Calculated properties

| Crystal | System | Theory | Remark | Result |
|---|---|---|---|---|
| wurtzite CoO(0001) with 5.7 bridging OH per nm² (a model of cobalt's native oxide) | reaction [C6H6N]* + MoO2Cl2 → Cl* + [C6H6N]MoO2Cl at a full inhibitor layer of aniline (bound by aniline + OH* → C6H6N* + H2O; 3.6 per nm²), less one molecule per cell,, 1.40 nm² cell, gas at 10 Pa | transition-state theory on r2SCAN+rVV10 | not checked against measurements; other bonds change too; with estimated vibrations | −kB d ln k_des/d(1/T) of the gaseous product at 400 °C 1.80 eV; log10 of the prefactor of desorption of the gaseous product in s⁻¹ at 400 °C 18.7; base-10 logarithm of the product desorption rate constant in s⁻¹ at 400 °C 5.2 |
| amorphous SiO2 with 4.1 OH per nm² | reaction O-H* + Y(MeCp)3 → O-Y(MeCp)2* + MeCpH (Y(MeCp)3 = tris(methylcyclopentadienyl)yttrium), 1.45 nm² cell, gas at 10 Pa | transition-state theory on r2SCAN+rVV10 | not checked against measurements; one patch of a glass that a learned potential made; the slab has a lower form | −kB d ln k_des/d(1/T) of the gaseous product at 250 °C 0.82 eV; log10 of the prefactor of desorption of the gaseous product in s⁻¹ at 250 °C 17.6; base-10 logarithm of the product desorption rate constant in s⁻¹ at 250 °C 9.8 |
| bare NiAl(110) slab | reaction [C4H9S]* + Hf(NMe2)4 → NMe2* + [C4H9S]Hf(NMe2)3 (Hf(NMe2)4 = tetrakis(dimethylamido)hafnium) at a full inhibitor layer of butanethiol (bound by BuSH → C4H9S* + ½ H2; 6.5 per nm²), 0.92 nm² supercell, gas pressure 10 Pa | transition-state theory on optB88-vdW//r2SCAN+rVV10 | not checked against measurements; a surface atom is drawn up, over an unknown barrier; the separated products may be too high; with estimated vibrations | −kB d ln k_des/d(1/T) of the gaseous product at 250 °C 1.49 eV; base-10 logarithm of the product desorption rate constant in s⁻¹ at 250 °C 8.7 |
| amorphous WO3 with 4.1 OH/nm² (model of the native oxide on W) | reaction O-H* + Ru(EtCp)(dmpd) → O-Ru(EtCp)* + Hdmpd (Ru(EtCp)(dmpd) = (2,4-dimethylpentadienyl)(ethylcyclopentadienyl)ruthenium), 1.46 nm² supercell, gas pressure 10 Pa | transition-state theory on optB88-vdW//r2SCAN+rVV10 | not checked against measurements; one patch of a glass that a learned potential made | −kB d ln k_des/d(1/T) of the gaseous product at 250 °C 1.26 eV; base-10 logarithm of the product desorption rate constant in s⁻¹ at 250 °C 8.1 |
| amorphous HfO2 with 6.7×10¹⁴ OH/cm² | reaction O-H* + MoO2Cl2 → O-MoO2Cl* + HCl at a full inhibitor layer of 3-hexyne (bound by hexyne + H* → C6H11*; 2.5 per nm²), less one molecule per cell,, 1.19 nm² supercell, gas pressure 10 Pa | transition-state theory on HSE06-D3(BJ)//r2SCAN+rVV10 | not checked against measurements; one patch of a glass that a learned potential made; with estimated vibrations | −kB d ln k_des/d(1/T) of the gaseous product at 400 °C 0.52 eV; base-10 logarithm of the product desorption rate constant in s⁻¹ at 400 °C 11.8 |
| hydroxylated rutile SnO2 (110) slab with 4.7 terminal OH/nm² and 4.7 bridging OH/nm² | reaction C3H9OSi* + H* → C3H10OSi at a full inhibitor layer of (dimethylamino)trimethylsilane (bound by SiMe3(NMe2) + H* → SiC3H9* + C2H7N; 2.3 per nm²), supercell area of 1.29 nm² | transition-state theory on optB88-vdW//r2SCAN+rVV10 | r2SCAN+rVV10 missed its lab check on layers' densities and losses; sensitive to the slab's thickness | −kB d ln k_des/d(1/T) of the gaseous product at 250 °C 2.11 eV; base-10 logarithm of the product desorption rate constant in s⁻¹ at 250 °C -1.5 |
| bare TiN(100) slab | reaction C4H3S* + H2 → thiophene + H* at a full inhibitor layer of thiophene (bound by thiophene → C4H3S* + ½ H2; 3.9 per nm²), 1.78 nm² supercell, gas pressure 10 Pa | transition-state theory on rev-vdW-DF2//r2SCAN+rVV10 | r2SCAN+rVV10 missed its lab check on layers' densities and losses; other bonds change too | −kB d ln k_des/d(1/T) of the gaseous product at 250 °C 0.75 eV; base-10 logarithm of the product desorption rate constant in s⁻¹ at 250 °C 9.7 |
| amorphous Si3N4 with 4.3 NH2 and 4.3 NH per nm² | reaction N-H* + Y(MeCp)3 → N-Y(MeCp)2* + MeCpH (Y(MeCp)3 = tris(methylcyclopentadienyl)yttrium), 1.16 nm² cell, gas at 10 Pa | transition-state theory on optB88-vdW//r2SCAN+rVV10 | not checked against measurements; its edge-sharing tetrahedra may be unusually reactive; one patch of a glass that a learned potential made; the reference surface relaxed to a lower form; the slab has a lower form | −kB d ln k_des/d(1/T) of the gaseous product at 250 °C 0.87 eV; base-10 logarithm of the product desorption rate constant in s⁻¹ at 250 °C 8.8 |
| Ge(100)-(2×1) with H-Ge-Ge-H surface dimers (one H per dimer atom) | reaction Ge-H* + HfCl4 → Ge-Cl* + HfHCl3, 1.28 nm² supercell, gas pressure 10 Pa | transition-state theory on HSE06-D3(BJ)//r2SCAN+rVV10 | not checked against measurements | −kB d ln k_des/d(1/T) of the gaseous product at 250 °C 0.84 eV; base-10 logarithm of the product desorption rate constant in s⁻¹ at 250 °C 9.4 |
| bare (111) face of copper | reaction C4H9S* + H2 → Et2S + H* at a full inhibitor layer of diethyl sulfide (bound by Et2S → C4H9S* + ½ H2; 2.7 per nm²), 1.48 nm² supercell, gas pressure 10 Pa | transition-state theory on rev-vdW-DF2//r2SCAN+rVV10 | r2SCAN+rVV10 missed its lab check on layers' densities and losses; other bonds change too | −kB d ln k_des/d(1/T) of the gaseous product at 250 °C 0.62 eV; base-10 logarithm of the product desorption rate constant in s⁻¹ at 250 °C 11.6 |
| clean distorted cubic-phase TaN(100) | reaction C4H10O3P* + H2O → BuPO3H2 + OH* at a full inhibitor layer of butylphosphonic acid (bound by BuPO3H2 → PC4H10O3* + ½ H2; 5.2 per nm²), 1.54 nm² supercell, gas pressure 10 Pa | transition-state theory on r2SCAN+rVV10 | this method missed its lab check on layers' densities and losses; a structure isn't fully relaxed; other bonds change too; the ideal slab's distortion is peculiar to this cell; the reference surface relaxed to a lower form | −kB d ln k_des/d(1/T) of the gaseous product at 250 °C 2.61 eV; log10 of the prefactor of desorption of the gaseous product in s⁻¹ at 250 °C 22.2; base-10 logarithm of the product desorption rate constant in s⁻¹ at 250 °C -2.9 |
| non-crystalline RuO2 skin on Ru(0001) carrying 3.8 OH groups per nm² (native oxide of ruthenium, modelled) | reaction O-H* + HfCpCl3 → O-HfCl3* + CpH (HfCpCl3 = trichloro(cyclopentadienyl)hafnium), 1.57 nm² supercell, gas pressure 10 Pa | transition-state theory on rev-vdW-DF2//r2SCAN+rVV10 | not checked against measurements; its electronic state is in doubt; one patch of a glass that a learned potential made | −kB d ln k_des/d(1/T) of the gaseous product at 250 °C 0.62 eV; base-10 logarithm of the product desorption rate constant in s⁻¹ at 250 °C 10.8 |